We ran DFT-r2SCAN on Pd₂W (Immm, orthorhombic) and found that its interband contribution to ε2 at 3 eV is 27 and its interband contribution to ε2 at 5 eV is 9.0.